Formula	Space group	Method	Result
magnesium iron fluoride (MgFeF$_4$)	C2/c, #15	r²SCAN+U	effective mass of holes in a direction inclined at 21° to [101] 47 m_e
TlMnIBr$_2$	P2$_1$/m, #11	r²SCAN+U+rVV10	effective electron mass at 2° to the c direction 0.26 m_e; effective mass of electrons along the crystallographic b axis 1.7 m_e; effective mass of electrons at an angle of 2° to the normal of the (100) plane 6.5 m_e
rhodium tantalum germanide (Rh$_2$TaGe)	Cmcm, #63	r²SCAN	real dielectric function ε$_1$(633 nm) 14; dielectric loss factor ε″ at 633 nm wavelength 21
LaY$_5$Sc$_2$ intermetallic	Pbam, #55	r²SCAN	average partial charge on lanthanum by Bader partitioning -0.34 e; average partial charge on yttrium by Bader partitioning 0.21 e; average partial charge on scandium by Bader partitioning -0.21 e
IrPdCuSn intermetallic	F$\bar{4}$3m, #216	r²SCAN	DOS(E$_F$) (with SOC) 0.47 per eV per atom
strontium ruthenium gold nitride (Sr$_2$RuAuN)	P4/mmm, #123	r²SCAN	C$_{11}$ 117 GPa; C$_{12}$ 27.0 GPa; C$_{13}$ 32.6 GPa; C$_{33}$ 342 GPa; C$_{44}$ 23.5 GPa; C$_{66}$ 25.0 GPa
SrAcTcN4	P21/m	r²SCAN shifted to the HSE06 gap	energy at which direct absorption first reaches 1 per micrometre 3.15 eV; computed absorption onset energy minus bandgap 0.19 eV; energy at which direct absorption first reaches 10 per micrometre 3.43 eV; coefficient of direct absorption for 589 nm light 0.00 per μm; maximum theoretical PV efficiency for a 0.5-micrometer-thick absorber (direct absorption only) 3.0 %
francium calcium chloride (Fr$_3$Ca$_2$Cl$_7$)	I4/mmm, #139	r²SCAN+rVV10	occupation n_3p per Cl atom 5.8; centre of gravity of the occupied Cl 3p states with respect to the top of the valence band -0.82 eV
Rh6InGa5	Cmmm	r²SCAN	PDOS(E$_F$) of rhodium 4d orbitals per eV per atom of Rh 0.48; PDOS(E$_F$) of indium 5s orbitals per eV per atom of In 0.036; PDOS(E$_F$) of indium 5p orbitals per eV per atom of In 0.16; PDOS(E$_F$) of gallium 4s orbitals per eV per atom of Ga 0.047; PDOS(E$_F$) of gallium 4p orbitals per eV per atom of Ga 0.18
palladium copper arsenide (Pd$_3$CuAs)	P2$_1$/m, #11	r²SCAN	lightness (L*) 80; CIELAB a* (+ red, − green) 0.00; CIELAB b* (+ yellow, − blue) 3; chroma in the CIE L*a*b* colour space 3
Cs4TlBr5	I4	r²SCAN+rVV10	energy above the convex hull 48 meV per atom; atomization energy per atom 3.08 eV/atom; D$_{calc}$ 4.21 g/cm³; E$_{form}$ (SOC) -1.772 eV/atom
Na$_2$WTe$_4$O$_{12}$	C2/c, #15	r²SCAN	mean Bader basin volume V$_{Bader}$ of Na 8.5 Å3; mean Bader basin volume V$_{Bader}$ of W 9.1 Å3; mean Bader basin volume V$_{Bader}$ of Te 17.0 Å3; mean Bader basin volume V$_{Bader}$ of O 14.9 Å3
Li$_2$VOF$_4$	Cc, #9	r²SCAN+U shifted to the HSE06 gap	energy at which direct absorption first reaches 1 per micrometre 4.02 eV; computed absorption onset energy minus bandgap 0.30 eV; energy at which direct absorption first reaches 10 per micrometre 6.35 eV; coefficient of direct absorption for 589 nm light 0.00 per μm; maximum theoretical PV efficiency for a 0.5-micrometer-thick absorber (direct absorption only) 0.2 %
Mg2Pd6Ag	P42/mnm	r²SCAN	ħω_p (intraband, unscreened) 3.91 eV; minimum principal-axis bare plasma energy ħω_p,min 2.87 eV; localised surface plasmon Q factor (−ε$_1$/ε$_2$) for 633 nm light 0.42; fraction of incident sunlight absorbed by an opaque specimen 36 %; visible light transmission (VLT) through a 10 nm film 28 %; hyperbolic spectral bandwidth Δ(ħω) 0.00 eV
Pd8SnGe2	C2/m	r²SCAN	real dielectric function ε$_1$(633 nm) -5.5; dielectric loss factor ε″ at 633 nm wavelength 16
potassium americium chloride (KAm$_2$Cl$_8$)	P$\bar{1}$, #2	r²SCAN+rVV10	magnetic moment 1.0 μB per atom
TlSe-type InGaSe$_2$	-	r²SCAN+rVV10	first-neighbor distance r(Ga–Se) 2.41 angstrom; shortest In–In bond length 3.02 angstrom
yttrium nickel boride (Y$_2$Ni$_3$B$_6$)	Cmmm, #65	r²SCAN	mean Bader basin volume V$_{Bader}$ of Y 12.7 Å3; mean Bader basin volume V$_{Bader}$ of Ni 11.5 Å3; mean Bader basin volume V$_{Bader}$ of B 9.2 Å3
barium neptunium fluoride (Ba$_2$NpF$_8$)	C2/m, #12	r²SCAN	magnetic moment 0.3 μB per atom
BaSrLaWO$_6$	P$\bar{1}$, #2	r²SCAN+U	magnitude of the Sr quadrupole coupling constant 51.7 MHz; highest NQR transition frequency for Sr 8.59 MHz
RbWSbO6	Ima2	r²SCAN shifted to the HSE06 gap	energy at which direct absorption first reaches 1 per micrometre 4.65 eV; computed absorption onset energy minus bandgap 0.25 eV; energy at which direct absorption first reaches 10 per micrometre 4.85 eV; coefficient of direct absorption for 589 nm light 0.00 per μm; maximum theoretical PV efficiency for a 0.5-micrometer-thick absorber (direct absorption only) 0.0 %
ZrTiIr2Bi2	Pm	r²SCAN shifted to the HSE06 gap	static index of refraction (electronic only) 4.15; ε$_∞$ 17.2; RI at 589 nm 5.35; optical birefringence (λ → ∞) 0.010; 589 nm birefringence 0.065; energy at which direct absorption first reaches 1 per micrometre 1.15 eV
barium magnesium fluoride (BaMg$_2$F$_6$)	P4/mmm, #123	HSE06	computed band gap E$_g$ 9.4 eV
scandium antimonide (Sc$_5$Sb$_3$)	P6$_3$/mcm, #193	r²SCAN	first-neighbor distance r(Sc–Sb) 2.86 angstrom; shortest Sc–Sc bond length 2.96 angstrom
hafnium manganese phosphide (Hf$_3$Mn$_4$P$_4$)	Immm, #71	r²SCAN	magnetic moment 0.0 μB per atom
MnZr4(PO4)6	R-3	r²SCAN+U	B/G 2.19; longitudinal speed of sound 7.00 km/s; v$_t$ 3.73 km/s; mean sound velocity v$_m$ 4.17 km/s; Debye temp. 512 K; amorphous limit of the lattice thermal conductivity 1.4 W/mK
Zr$_4$FeGa intermetallic	P4/mcc, #124	r²SCAN	V$_{zz}$ at the Zr nucleus 7.29 ×10²¹ V/m²; asymmetry parameter of the electric field gradient at Zr 0.63; magnitude of the Zr quadrupole coupling constant 31.0 MHz; highest NQR transition frequency for Zr 8.72 MHz; V$_{zz}$ at the Fe nucleus -3.29 ×10²¹ V/m²; asymmetry parameter of the electric field gradient at Fe 0.00
barium antimonide (Ba$_5$Sb$_4$)	Cmce, #64	r²SCAN+rVV10	E$_f$ -1.3 eV/atom
CrNpOS2	C2/m	r²SCAN	E$_f$ -2.1 eV/atom
TaNbVRh intermetallic	P4mm, #99	r²SCAN	magnitude of the Nb quadrupole coupling constant 1.69 MHz; highest NQR transition frequency for Nb 0.281 MHz; V$_{zz}$ at the V nucleus 3.94 ×10²¹ V/m²; asymmetry parameter of the electric field gradient at V 0.00; magnitude of the V quadrupole coupling constant 4.96 MHz; highest NQR transition frequency for V 1.06 MHz
CaNi$_3$ZnAl intermetallic	P2/m, #10	r²SCAN	resistivity–mean free path product along the worst axis 17.9 ×10⁻¹⁶ Ω m²
radium chromium nitride (RaCrN$_2$)	Cmce, #64	r²SCAN	V$_{zz}$ at the Ra nucleus -25.2 ×10²¹ V/m²; asymmetry parameter of the electric field gradient at Ra 0.86; V$_{zz}$ at the Cr nucleus 2.99 ×10²¹ V/m²; asymmetry parameter of the electric field gradient at Cr 0.58; magnitude of the Cr quadrupole coupling constant 10.8 MHz; highest NQR transition frequency for Cr 5.72 MHz